We ran PBE on N<sub>2</sub>NbV (P3m1, No. 156) (under 1.5 GPa pressure) and found that its volume is 11.9 Å³ per atom.

We ran PBE+U on CaMnO<sub>4</sub>Pr (Aem2, No. 39) and found that its formation energy is -3.00 eV per atom.